[DFT-HSE06] Er2CdGe2 (space group P4/mbm, No. 127) (remark: 4f levels left out): theoretical energy gap = 0.00 eV
[DFT-HSE06] pyrochlore Mn2Sc2O7: theoretical energy gap = 2.89 eV